DFT results

Formula	Space group	Functional	Long-wavelength limit of the optical refractive index n$_∞$	High-frequency dielectric constant	Index of refraction at 589 nm	Δn(λ → ∞)	Refractive-index anisotropy at 589 nm	Abbe number (ν$_d$)
Sr3BiRhO6	R-3c	r2SCAN shifted to the HSE06 gap with spin–orbit coupling	2.30	5.29	2.45	0.260	0.335	7.7